Simulation summary

According to r²SCAN, La on C's site in 4H-SiC (space group P63mc) (4H polytype, hexagonal (h) C site, charge +3, La relaxed off the site) has a lanthanum–silicon separation (2 closest Si atoms neighbouring La or its initial position) of 2.48 Å, a k_stretch(La–Si) for the 2 nearest Si neighbouring La or its starting site of 13.8 eV/Å², a lanthanum–carbon separation (2 closest C atoms neighbouring La or its initial position) of 2.58 Å, a k_stretch(La–C) for the 2 nearest C neighbouring La or its starting site of 4.1 eV/Å², a distance r(La–C) to the 3rd–4th nearest C (counting atoms neighbouring La or its initial position) of 2.61 Å and a La–C stretching force constant for the 3rd to 4th nearest C among the neighbors of La and of its initial site of 3.7 eV/Å².